DFT results

crystal, space group, theory, remark, result
intermetallic Ti3NbV2Bi2, "I4mm, No. 107", DFT-PBEsol, -, formation energy 0.0 eV/atom
In4AlAsP4, "R3m, No. 160", DFT-r2SCAN, without LO-TO splitting, highest zone-center phonon frequency 436 cm-1